Calculated properties

formula	space group	method	remark	Pugh's ductility index (B/G)	P-wave velocity V_P [km s⁻¹]	transverse acoustic velocity [km s⁻¹]	average elastic wave velocity v_m [km s⁻¹]	Debye temp. [K]	κ_L,min [W m⁻¹ K⁻¹]
monoclinic Nb10Ti	C2/m, #12	DFT-r2SCAN	metallic, and in good metals electrons carry most of the heat	6.76	4.94	1.74	1.97	225	0.68